First-principles data

Formula, Case, Theory, Remark, "Core-level C 1s binding energy (from the vacuum level of the adsorbate-free surface, calibrated to one measured line) [eV]"
"hydroxylated monoclinic HfO2(-111), with 2.3 terminal OH and 2.3 bridging OH per nm²", "C atom (in C12H29N3Ta; bonded to N and 3 C) of the adsorbed product of the step O-H* + Ta(NtBu)(NEt2)3 → O-Ta(NtBu)(NEt2)2* + HNEt2, coverage 0.76 per nm²", HSE06 ΔSCF on r²SCAN+rVV10 geometries, "its lab check passed, but had no case like this; the product may have lower forms", 290.75